First-principles data

formula	space group	system	theory	remark	result	measured
ZnSb2	P2_1/c, No. 14	-	HSE06	-	atomic volume 31.4 Å3/atom	-
ordered In0.5Ga0.5Te	P3m1, No. 156	two-dimensional crystal, 1 layer	rev-vdW-DF2	doubtful	ionization potential (IP) 5.46 eV	-
ZrW2MoSe3S5	Pm, No. 6	-	rev-vdW-DF2	-	formation energy per atom -0.91 eV per atom	-
HfZrSbAs	P63mc	Ti substituting for Zr, 1 in 8	mBEEF	-	density of states N(E) averaged over approximately E_F ± 0.4 eV 0.320 states/eV per atom	-
TiNiCu2 (101) surface	P4/nmm, No. 129	8.8 Å film	TM	-	work function 4.64 eV	-
MoW2Ni3P3	Amm2	-	BEEF-vdW	-	atomic volume 12.4 Å3/atom	-
La2NiAgZn (010) surface	P2_1/m, No. 11	4.5 Å film	HSE06	-	density of states N(E) averaged over approximately E_F ± 0.2 eV 0.602 states/eV per atom	-
BaCu2HfSe4	I222	(001) surface, 12.7 Å film	HSE06	-	surface formation energy 0.17 J/m^2	-
Zr3In (10-10) surface	P6_3/mmc, No. 194	10.8 Å film	HSEsol	-	density of states N(E) averaged over approximately E_F ± 0.2 eV 0.735 states/eV per atom	-
Pt2CuAl	P4/mmm, No. 123	germanium incorporated on the platinum sublattice (Ge_{Pt}), 1 in 16	r2SCAN	-	substitution energy E_sub 2.14 eV	-
BaRhGe3	I4mm, No. 107	-	PBEsol+DMFT	-	long-time d-shell moment in the paramagnet (maximum over sites) 0.043 μ_B; max. instantaneous d moment 1.140 μ_B; quasiparticle mass renormalisation 1.032	-
InSb2O4Br	P4/mmm, No. 123	neutral missing indium atom (v_{In}), 32-atom cell	HSE06	-	computed largest gap near E_F 1.728 eV; computed E_gap (HOMO-LUMO) 0.000 eV	-
RhCu3Al6	P3m1	In substituting for Al (site 1 of 6), 1 in 18	optB88-vdW	-	density of states N(E) averaged over approximately E_F ± 0.4 eV 0.197 states/eV per atom	-
Pb5SnS6 (010) surface	C2/m, No. 12	18.7 Å film	PBEsol	-	surface formation energy 0.44 J/m^2	-
pyrochlore Ca2Nb2O7	-	copper incorporated on the niobium sublattice (Cu_{Nb}), 1 in 8	r2SCAN+rVV10	doubtful: the moment doesn't fit the electron count, so bands are partly filled on this k-mesh	net spin magnetic moment per cell 0.667 μ_B; highest spin magnetic moment among all atomic sites 0.229 μ_B	-
Ca2Cu4GaSi3	P-4m2, No. 115	-	PBEsol	-	density of states N(E) averaged over approximately E_F ± 0.4 eV 0.393 states/eV per atom	-
Ti2WCu	P4/mmm, No. 123	-	r2SCAN+D3(BJ)-ATM	-	density of states N(E) averaged over approximately E_F ± 0.4 eV 0.938 states/eV per atom	-
ordered Zr0.4Ti0.6O	C2/m, No. 12	-	r2SCAN	-	formation energy per atom -2.70 eV per atom	-
Ba2SrZn2Ga2	R-3m, No. 166	neutral missing barium atom (v_{Ba}), 28-atom cell, from the pure elements	PET-OMAD-S (machine-learned potential)	-	formation energy E_f 1.42 eV	-
chalcopyrite CuAlSe2	-	arsenic incorporated on the copper sublattice (As_{Cu}), 1 in 10	r2SCAN+D3(BJ)-ATM+SOC	-	computed largest gap near E_F 1.072 eV; computed E_gap (HOMO-LUMO) 1.072 eV	undoped CuAlSe2 (chalcopyrite, I-42d): band gap = 2.7 eV (298 K)
TaCo2B4	Immm	-	HSE06	-	density of states N(E) averaged over approximately E_F ± 0.4 eV 0.189 states/eV per atom	-
BaMg4Ge3	P4/mmm	-	revTPSS	-	density of states N(E) averaged over approximately E_F ± 0.4 eV 0.188 states/eV per atom	-
VWGe4 (110) surface	P4/mmm, No. 123	6.9 Å film	r2SCAN	-	computed band gap E_g 0.00 eV	-
ScZrRh2	P4/mmm, No. 123	titanium incorporated on the scandium sublattice (Ti_{Sc}), 1 in 8	r2SCAN	-	density of states N(E) averaged over approximately E_F ± 0.4 eV 0.761 states/eV per atom	-